Calculations on Pd13Si2 (space group P-1) with r2SCAN+SOC (remark: doubtful: it includes the strain energy of another functional's geometry) yield a formation enthalpy of -0.30 eV per atom.
Calculations on Cu3Zn5Au3 (space group Cm) with BLYP (remark: doubtful: it includes the strain energy of another functional's geometry) yield a formation enthalpy of -0.10 eV per atom.
Calculations on KHSeO3 (potassium hydrogen selenite) (space group P-1) with MACE-MPA-0 (machine-learned potential) yield a formation enthalpy of -1.36 eV per atom. When KHSeO3 (phase not stated) is measured, the formation enthalpy is -773.49 kJ/mol (polycrystal, 298.15 K, solution calorimetry).
With PET-OMat-S (machine-learned potential), we obtain for Fe5Ir6Ga (space group C2/m) (remark: not the ground state) a formation enthalpy of -0.09 eV per atom.
Calculations on SnHgAgCuS2Se2 (space group P1) with DFT-PBEsol yield a formation enthalpy of -0.24 eV per atom.
Calculations on NbMnRuIr (space group F-43m) with OFR2 (remark: doubtful: it includes the strain energy of another functional's geometry) yield a formation enthalpy of -0.33 eV per atom.
With PET-OMat-S+D3(BJ) (machine-learned potential), we obtain for a 2D form of ordered GaTe0.5Se0.5 (space group P3m1) (layer number N = 1) a formation enthalpy of -0.34 eV per atom.
Calculations on SrLa2 (space group I4/mmm) with DFT-PBEsol yield a formation enthalpy of 0.08 eV per atom.